{"formula": "B-Nb2O5", "case": "substitutional Al impurity at the Nb site", "xc": "HSE06", "displacement of the Al atom from the lattice site (charge 0) [Å]": 0.23}